{"formula": "SnInCu₁₀", "sg": "C2/m, no. 12", "xc": "DFT-LDA", "remark": "doubtful: it includes the strain energy of another functional's geometry", "ΔE_mix vs. Cmmm Cu₅Sn and Cmmm Cu₅In [meV/atom]": -2.067}